Hf2TaGe2 in P4/mbm | BEEF-vdW | formation energy: -0.60 eV per atom